Computed values

r2SCAN+U shifted to the HSE06 gap predicts that gillespite-type CrCaSi4O10 has a direct absorption onset at α = 1 μm⁻¹ of 5.01 eV, a calculated excess of the optical onset over the energy gap of 0.56 eV, a direct absorption onset at α = 10 μm⁻¹ of 5.95 eV, a direct optical absorption coefficient α at λ = 589 nm of 0.00 per μm and a theoretical maximum power conversion efficiency of a 0.5 μm thick solar cell from direct absorption of 0.0 %.
r2SCAN predicts that SrNi2P2 (I4/mmm) has a resistivity × MFP, worst axis of 26.6 ×10⁻¹⁶ Ω m².
r2SCAN predicts that Pd4ScLa2Sb3 (P-4m2, tetragonal) has a Bader volume averaged over La sites of 23.4 Å³, a Bader volume averaged over Sc sites of 12.6 Å³, a Bader volume averaged over Pd sites of 22.7 Å³ and a Bader volume averaged over Sb sites of 25.6 Å³.
r2SCAN predicts that Ga2Y2GeSi (Amm2, orthorhombic) has a calculated E_gap of 0.00 eV.